{"formula": "PtScY", "sg": "Pnma, #62", "xc": "DFT (PBE)", "mass per unit volume [g cm⁻³]": 8.01, "E_hull (compound itself excluded from the hull) [meV atom⁻¹]": -35, "cohesive energy Ec [eV atom⁻¹]": 5.61, "total density of states (TDOS) at EF [per eV per atom]": 1.02}
{"formula": "AgLaSb2", "sg": "P4/nmm, #129", "xc": "r²SCAN+rVV10", "mass per unit volume [g cm⁻³]": 7.70, "E_hull (compound itself excluded from the hull) [meV atom⁻¹]": -63, "cohesive energy Ec [eV atom⁻¹]": 4.11, "total density of states (TDOS) at EF [per eV per atom]": 0.17}
{"formula": "lead(II) chromate", "sg": "I4_1/amd, #141", "xc": "r²SCAN+rVV10", "mass per unit volume [g cm⁻³]": 5.83, "E_hull (compound itself excluded from the hull) [meV atom⁻¹]": 18, "cohesive energy Ec [eV atom⁻¹]": 4.82, "measured": "PbCrO4 (P21/c): cohesive energy 4.3516 eV per atom (standard enthalpy of atomisation at 298 K); PbCrO4 (crocoite, P21/c): density 6.1 g/cm³"}
{"formula": "YTi2Ga4", "sg": "I4/mmm", "xc": "r²SCAN+rVV10", "mass per unit volume [g cm⁻³]": 6.28, "E_hull (compound itself excluded from the hull) [meV atom⁻¹]": 24, "cohesive energy Ec [eV atom⁻¹]": 4.38, "total density of states (TDOS) at EF [per eV per atom]": 0.51}